{"compound": "monoclinic Ir3Rh2Co2", "space_group": "C2/m, monoclinic", "method": "r2SCAN", "largest magnetic moment from the spin density integrated over an atomic sphere [μB]": 1.93}